DFT results

Q: What does r²SCAN give for Pr2Zn5Pb in Cmcm?
A: The average volume of praseodymium atoms by Bader partitioning is 22.2 Å³, the average volume of zinc atoms by Bader partitioning is 18.4 Å³ and the average volume of lead atoms by Bader partitioning is 33.6 Å³.

Task: estimate the r²SCAN result for TlBeMnS3 in Cmcm.
Answer: average volume of thallium atoms by Bader partitioning 29.1 Å³, average volume of beryllium atoms by Bader partitioning 2.0 Å³, average volume of manganese atoms by Bader partitioning 10.1 Å³ and average volume of sulfur atoms by Bader partitioning 27.2 Å³

Task: estimate the r²SCAN result for Sc2Cu3Zn in P63/mmc.
Answer: average volume of scandium atoms by Bader partitioning 11.8 Å³, average volume of copper atoms by Bader partitioning 16.8 Å³ and average volume of zinc atoms by Bader partitioning 16.8 Å³

Q: What does r2SCAN+U+rVV10 give for Ag2MnBr6 in Pnnm?
A: The average volume of silver atoms by Bader partitioning is 17.6 Å³, the average volume of manganese atoms by Bader partitioning is 11.6 Å³ and the average volume of bromine atoms by Bader partitioning is 32.0 Å³.

Task: estimate the r2SCAN+rVV10 result for RbNa2InBr4 in P2/m.
Answer: average volume of rubidium atoms by Bader partitioning 27.6 Å³, average volume of sodium atoms by Bader partitioning 9.9 Å³, average volume of indium atoms by Bader partitioning 32.1 Å³ and average volume of bromine atoms by Bader partitioning 42.5 Å³

Q: What does r²SCAN give for VCoNiZn in P4mm?
A: The average volume of vanadium atoms by Bader partitioning is 9.6 Å³, the average volume of cobalt atoms by Bader partitioning is 12.9 Å³, the average volume of nickel atoms by Bader partitioning is 13.1 Å³ and the average volume of zinc atoms by Bader partitioning is 11.8 Å³.

Q: What does r²SCAN give for La2Mg6Sn3 in P-62m?
A: The average volume of lanthanum atoms by Bader partitioning is 27.0 Å³, the average volume of magnesium atoms by Bader partitioning is 10.5 Å³ and the average volume of tin atoms by Bader partitioning is 51.4 Å³.

Q: What does r²SCAN give for CaCo2BP in I4mm?
A: The average volume of calcium atoms by Bader partitioning is 12.7 Å³, the average volume of cobalt atoms by Bader partitioning is 11.8 Å³, the average volume of boron atoms by Bader partitioning is 12.0 Å³ and the average volume of phosphorus atoms by Bader partitioning is 18.9 Å³.

Task: estimate the r2SCAN+rVV10 result for BaLaAlTe4 in P21/m.
Answer: average volume of barium atoms by Bader partitioning 29.3 Å³, average volume of lanthanum atoms by Bader partitioning 24.2 Å³, average volume of aluminum atoms by Bader partitioning 7.5 Å³ and average volume of tellurium atoms by Bader partitioning 46.8 Å³

Task: estimate the r²SCAN result for Sc6PdSi2 in P-62m.
Answer: average volume of scandium atoms by Bader partitioning 13.4 Å³, average volume of palladium atoms by Bader partitioning 36.4 Å³ and average volume of silicon atoms by Bader partitioning 33.9 Å³

Q: What does r²SCAN give for Mg6In5Sn in Cmmm?
A: The average volume of magnesium atoms by Bader partitioning is 8.2 Å³, the average volume of indium atoms by Bader partitioning is 36.9 Å³ and the average volume of tin atoms by Bader partitioning is 40.0 Å³.

Q: What does r²SCAN give for PtCu3Au4 in C2/m?
A: The average volume of platinum atoms by Bader partitioning is 17.9 Å³, the average volume of copper atoms by Bader partitioning is 11.7 Å³ and the average volume of gold atoms by Bader partitioning is 17.2 Å³.